Q: What does LDA on r2SCAN+rVV10 geometries give for the 180° polarization domain wall with (100) as its wall plane in ferroelectric tetragonal PbTi0.833Hf0.167O3 (single random configuration of 180 sites) (remark: not checked against measurements)?
A: The domain wall energy density is 165 mJ/m².

Task: estimate the PBEsol on r2SCAN+rVV10 geometries result for the 180° domain wall on the (11-20) plane in wurtzite Al0.583Sc0.417N (armchair IDB, one random alloy configuration, 240 sites) (remark: not checked against measurements).
Answer: domain wall energy density 166 mJ/m² and average activation energy per unit wall area for moving a flat domain wall by one step 121 mJ/m²

Task: estimate the r2SCAN+rVV10 result for the 180° domain wall on (10-10) in wurtzite CuI (the zigzag inversion boundary IDB*, at -3% biaxial strain across the polar axis) (remark: not checked against measurements; sensitive to the k-mesh; a lower form on the path isn't counted).
Answer: domain wall energy density -109 mJ/m²

Q: What does HSE06 on r2SCAN+rVV10 geometries give for the 180° ferroelectric domain wall parallel to (100) in the polar orthorhombic (Pca2_1) phase of ZrO2 (with the tetragonal pattern reversed and the polar layers in register, at -2% biaxial strain across the polar axis) (remark: not checked against measurements)?
A: The domain wall energy density is 189.3 mJ/m² and the collective domain-wall motion barrier (one step, O crossing the cation plane) is 37.7 mJ/m².

Q: What does PBEsol give for the 180° domain wall on the (10-10) plane in wurtzite ZnS ((10-10) inversion domain boundary, IDB* structure, ε_xx = ε_yy = +2% with z ∥ c) (remark: not checked against measurements)?
A: The domain wall energy density is 130.9 mJ/m², the domain-wall migration barrier per unit area is 220.9 mJ/m² and the ΔP across the domain wall is 122.8 μC/cm2.

Task: estimate the r2SCAN+rVV10 result for the 180° domain wall on the (21-30) plane in wurtzite Al0.833B0.167N (stepped IDB* (a kink each 2½ cells), propagating through movement of those kinks, one randomly drawn configuration (216 sites)) (remark: not checked against measurements; a lower form on the path isn't counted).
Answer: domain wall energy density 310 mJ/m²

Task: estimate the LDA on r2SCAN+rVV10 geometries result for the 180° ferroelectric domain wall parallel to (100) in the polar orthorhombic (Pca2_1) phase of Hf0.5Zr0.5O2 (with the tetragonal pattern kept and the polar layers shifted by half a cell, cations ordered in planes that alternate along c, at -3% biaxial strain across the polar axis) (remark: not checked against measurements).
Answer: domain wall energy density 469.5 mJ/m² and wall-migration barrier for the entire wall advancing one step, each O staying in its own cation tetrahedron 17.7 mJ/m²

Task: estimate the PBEsol result for the 180° ferroelectric domain wall parallel to (100) in the polar orthorhombic (Pca2_1) phase of HfO2 (with the tetragonal pattern reversed and the polar layers in register, at -1% biaxial strain across the polar axis) (remark: not checked against measurements).
Answer: domain wall energy density 222.2 mJ/m², collective domain-wall motion barrier (one step, O crossing the cation plane) 40.0 mJ/m² and polarization change across the domain wall, with oxygen crossing the cation plane 134.5 μC/cm2

Task: estimate the r2SCAN+rVV10 result for the 180° domain wall on (10-10) in wurtzite SiC (the zigzag inversion boundary IDB*, at -4% biaxial strain across the polar axis) (remark: not checked against measurements).
Answer: domain wall energy density 572.4 mJ/m² and ΔP across the domain wall 420.6 μC/cm2

Q: What does PBEsol on r2SCAN+rVV10 geometries give for the 180° domain wall on the (10-10) plane in wurtzite Ga0.833In0.167N (inversion domain boundary of zigzag IDB* type, one randomly generated alloy arrangement with 216 sites) (remark: not checked against measurements)?
A: The domain wall energy density is 289 mJ/m² and the average activation energy per unit wall area for moving a flat domain wall by one step is 529 mJ/m².

Task: estimate the LDA on r2SCAN+rVV10 geometries result for the 180° domain wall on the (31-40) plane in wurtzite ZnO (IDB* inversion domain boundary, kinks every 3½ unit cells, wall step by motion of these kinks, biaxial strain of -4% normal to the c axis) (remark: not checked against measurements).
Answer: domain wall energy density 267.5 mJ/m² and domain-wall migration barrier per unit area 119.9 mJ/m²

Q: What does HSE06 on r2SCAN+rVV10 geometries give for the 180° domain wall on (10-10) in wurtzite Al0.667Ca0.167Si0.167N (the zigzag inversion boundary IDB*, one random arrangement of 216 sites) (remark: not checked against measurements; a lower form on the path isn't counted)?
A: The domain wall energy density is 150 mJ/m² and the average activation energy per unit wall area for moving a flat domain wall by one step is 505 mJ/m².

Q: What does r2SCAN+rVV10 give for the 180° domain wall on the (21-30) plane in wurtzite Ga0.500Sc0.500N (stepped IDB* (a kink each 2½ cells), propagating through movement of those kinks, one randomly drawn configuration (216 sites)) (remark: not checked against measurements)?
A: The domain wall energy density is 201 mJ/m².

Task: estimate the LDA on r2SCAN+rVV10 geometries result for the 180° domain wall on (110) in polar orthorhombic (Pca21) Hf0.75Zr0.25O2 (with the tetragonal pattern kept and the polar layers in register, cations ordered with one Zr in each 12-atom cell) (remark: not checked against measurements; the cell's two walls differ).
Answer: domain wall energy density 363.8 mJ/m² and wall-migration barrier for the entire wall advancing one step, each O staying in its own cation tetrahedron 75.8 mJ/m²

Task: estimate the r2SCAN+rVV10 result for the 180° domain wall on the (31-40) plane in wurtzite LiI (IDB* inversion domain boundary, kinks every 3½ unit cells, wall step by motion of these kinks, biaxial strain of +3% normal to the c axis) (remark: not checked against measurements).
Answer: domain wall energy density 22 mJ/m², domain-wall migration barrier per unit area 10.6 mJ/m², critical field for barrierless motion of the entire domain wall at 0 K 8.6 MV/cm and ΔP across the domain wall 39.7 μC/cm2

Task: estimate the HSE06 on r2SCAN+rVV10 geometries result for the 180° ferroelectric domain wall parallel to (010) in the polar orthorhombic (Pca2_1) phase of Hf0.964Si0.036O2 (tetragonal distortion pattern reversed across the wall, polar layers aligned, Pbca-like at the wall, single random configuration of 168 sites) (remark: not checked against measurements; a lower form on the path isn't counted).
Answer: domain wall energy density 8 mJ/m²

Task: estimate the r2SCAN result for the 180° domain wall on the (11-20) plane in wurtzite ZnSe (armchair-type inversion domain boundary, (0001) biaxial strain +3%) (remark: not checked against measurements).
Answer: domain wall energy density 119.8 mJ/m², domain-wall migration barrier per unit area 107.5 mJ/m² and ΔP across the domain wall 108.8 μC/cm2

Task: estimate the r2SCAN on r2SCAN+rVV10 geometries result for the 180° domain wall on (10-10) in wurtzite Zn0.750Cd0.250O (the zigzag inversion boundary IDB*, one random arrangement of 216 sites) (remark: not checked against measurements).
Answer: domain wall energy density 136 mJ/m² and average activation energy per unit wall area for moving a flat domain wall by one step 214 mJ/m²

Task: estimate the r2SCAN result for the 180° domain wall on the (31-40) plane in wurtzite MgTe (IDB*-type boundary kinked every 3½ cells, advancing by displacement of its kinks) (remark: not checked against measurements).
Answer: domain wall energy density 73.5 mJ/m², domain-wall migration barrier per unit area 41.7 mJ/m² and ΔP across the domain wall 86.9 μC/cm2

Q: What does r2SCAN on r2SCAN+rVV10 geometries give for the 180° domain wall on the (10-10) plane in wurtzite Al0.417In0.583N (inversion domain boundary of zigzag IDB* type, one randomly generated alloy arrangement with 216 sites) (remark: not checked against measurements)?
A: The domain wall energy density is 250 mJ/m².

Q: What does r2SCAN+rVV10 give for the 180° domain wall on the (10-10) plane in wurtzite Al0.667Zn0.167Hf0.167N (inversion domain boundary of zigzag IDB* type, one randomly generated alloy arrangement with 216 sites) (remark: not checked against measurements)?
A: The domain wall energy density is 193 mJ/m² and the average activation energy per unit wall area for moving a flat domain wall by one step is 328 mJ/m².

Q: What does HSE06 on r2SCAN+rVV10 geometries give for the 180° ferroelectric domain wall parallel to (010) in the polar orthorhombic (Pca2_1) phase of Hf0.911Si0.089O2 (tetragonal distortion pattern reversed across the wall, polar layers aligned, Pbca-like at the wall, single random configuration of 168 sites) (remark: not checked against measurements)?
A: The domain wall energy density is 45 mJ/m².

Q: What does r2SCAN on r2SCAN+rVV10 geometries give for the 180° domain wall on the (10-10) plane in wurtzite Al0.833Mg0.083Hf0.083N (inversion domain boundary of zigzag IDB* type, one randomly generated alloy arrangement with 216 sites) (remark: not checked against measurements)?
A: The domain wall energy density is 205 mJ/m².

Q: What does HSE06 on r2SCAN+rVV10 geometries give for the 180° ferroelectric domain wall parallel to (010) in the polar orthorhombic (Pca2_1) phase of Hf0.875Ti0.125O2 (tetragonal distortion pattern reversed across the wall, polar layers aligned, Pbca-like at the wall, single random configuration of 168 sites) (remark: not checked against measurements)?
A: The domain wall energy density is 2 mJ/m² and the mean barrier for the wall to move one step, held flat (with oxygen crossing the cation plane) is 251 mJ/m².